First-principles data

compound, symmetry, system, theory, isotropic surface stress f (tensile positive) [N/m]
EuAuIn2 (001) surface, Cmcm, terminated by In over EuAu, DFT-r2SCAN, 1.1
stannite CuZn2GaS4 (001) surface, -, terminated by a half layer of Zn over 2 S, DFT-r2SCAN, -0.2
Zr5CN4, R-3m, "(10-11) surface, ending in half a plane of Zr over N, Zr, N, Zr and C", DFT-r2SCAN, -0.7
thiospinel CuFeCr4S8 (110) surface, -, terminated by a half layer of Cr2S4 over CuFeCr2S4, DFT-r2SCAN, 0.0
La2MgRhO6 (010) surface, P21/c, terminated by 2 O over La, DFT-r2SCAN, 0.2
TlCuSe (100) surface, P4/nmm, terminated by TlCuSe over TlCuSe, r2SCAN+rVV10, 0.1
CsCl-type IrAl (111) surface, -, terminated by a half layer of Ir over Al, DFT-r2SCAN, 3.0
PrCo2B2C, I4/mmm, "(001) surface, ending in half a plane of PrC over B", DFT-r2SCAN, -0.9